Task: estimate the HSE06 hybrid DFT result for the (10-11) surface of Sr3Te2S (P-3m1) (ending in half a plane of Sr over Te, Sr and S, from the bulk band edges).
Answer: valence band maximum below the vacuum level 4.40 eV

Q: What does r2SCAN+U give for the (010) Ti8BaO16 surface (#2) (terminated by Ba over 2 O, from the bulk band edges)?
A: The valence band maximum below the vacuum level is 2.43 eV.

Q: What does HSE06 hybrid DFT give for the (0001) SnCuNd3S7 surface (#173) (terminated by half a layer of S over Cu, from the bulk band edges) (remark: 4f levels left out)?
A: The valence band maximum below the vacuum level is 5.72 eV.

Q: What does HSE06 hybrid DFT give for the (100) surface of Gd2OSe2 (Pnma) (ending in Se over Gd, from the bulk band edges)?
A: The valence band maximum below the vacuum level is 5.51 eV.

Q: What does r2SCAN meta-GGA give for the (101) WSr2O5 surface (#62) (terminated by 2 O over Sr, from the bulk band edges)?
A: The valence band maximum below the vacuum level is 5.48 eV.

Q: What does r2SCAN meta-GGA give for the (10-1) NbSr2N3 surface (#15) (terminated by SrNb over N, from the bulk band edges)?
A: The valence band maximum below the vacuum level is 2.90 eV.

Task: estimate the r2SCAN meta-GGA result for the (100) surface of CaCuCrS3 (P21/m) (ending in Cu over S, from the bulk band edges).
Answer: valence band maximum below the vacuum level 4.88 eV

Q: What does HSE06 hybrid DFT give for the (11-2) C7H7LaN2O8 surface (#2) (terminated by H (out of H2O2) over HO (out of H2O), H (out of H2O), H, HO2 (out of H2O2) and H, from the bulk band edges)?
A: The valence band maximum below the vacuum level is 7.57 eV.